DFT results

| formula | symmetry | system | method | remark | result |
|---|---|---|---|---|---|
| NiNbTe (nickel niobium telluride) | P3m1 | - | RPA@r2SCAN | doubtful: it includes the strain energy of another functional's geometry | formation enthalpy 0.08 eV atom⁻¹ |
| CsCl-type InPd | - | -0.8% uniaxial strain along [110] | DFT-PBEsol | - | density of electronic states g(E) within roughly 0.2 eV on either side of the Fermi level 0.344 states/eV per atom; average band velocity magnitude at E_F 10.09 10⁵ m/s; energy difference ΔE with respect to the unstrained lattice 0.220 meV per atom; σ (uniaxial, tension positive) -0.733 GPa |
| InP | P-6m2 | - | revTPSS | doubtful: it includes the strain energy of another functional's geometry | energy relative to zinc blende 308.4 meV per atom |
| TaZrSi2Te2 | Imma | - | rVV10 | - | V/N 22.5 A^3/atom |
| AlB2N2P | I-4m2 | - | sX-LDA | - | calculated direct band gap 1.938 eV |
| CsZn4BiAs2 (cesium zinc bismuth arsenide) | P4/mmm | +2% uniaxial strain along [001], other dimensions held | PET-OMat-S (machine-learned potential) | without LO-TO splitting | top zone-centre optical mode 202 1/cm |
| ZnHgCdMg2S5 | Cm | - | DFT-r2SCAN | - | ε_∞ (isotropic average) 5.127; zero-frequency electronic refractive index (directional average) 2.264 |
| MgZrPtAg | F-43m | - | SevenNet-0 (machine-learned potential) | - | V/N 18.3 A^3/atom |
| ZrSn2O6 (zirconium tin oxide) | P-31m | on the lattice of ZrGe2O6 | evGW0@PBEsol | - | calculated bandgap energy 7.12 eV |
| YHOSe | P21/m | -1.5% biaxial strain in the (001) plane | MACE-MPA-0+D3(BJ) (machine-learned potential) | - | V/N 16.2 A^3/atom |
| Y2GaAlC (yttrium gallium aluminum carbide) | P4/mmm | - | DFT-HSE06 | - | bulk modulus B 98 GPa |
| SnPbSSe | R3m | - | B3PW91 | - | calculated direct band gap 0.699 eV |